NaLiV2Se3S [No. 12], biaxial ε∥ = +3%, (001) plane; r2SCAN+D3(BJ); mean atomic volume 17.7 Å3/atom
InB3P4 [No. 115]; r2SCAN+rVV10 (remark: doubtful: it includes the strain energy of another functional's geometry); ΔEf -0.19 eV atom⁻¹
Cu3AgZn2Si2Te8 [No. 5], biaxial ε∥ = +0.5%, (010) plane; HSE06; theoretical Eg 1.01 eV
AgCuIn2 [No. 187]; PET-OMat-S (machine-learned potential); C11 77.33 GPa; C12 87.81 GPa; C13 24.70 GPa; C33 154.9 GPa; C44 16.95 GPa
LaNbB4 [No. 191]; HSE03; density of states within about 0.2 eV of the Fermi energy 0.130 states/eV per atom
NiAs-type IrSn, biaxial ε∥ = +1.5%, (11-20) plane; LDA; theoretical Eg 0.00 eV
CaSnC2O6 [No. 148], biaxial ε∥ = +3%, (0001) plane; LDA; CBM effective mass 1.10 m_e
Mg3SSe2 [No. 71]; r²SCAN; ΔEf -1.52 eV atom⁻¹